DFT results

Within PBE, an InAlN$_2$(100) slab (Pna2$_1$) (11.5 Å film) is found to have a surface energy of 1.58 J/m2.
a rock-salt caesium fluoride(110) slab (Fm-3m) (4.3 Å film) was studied in RPBE (remark: doubtful: it includes the strain energy of another functional's geometry), where its surface energy equals 0.11 J/m2.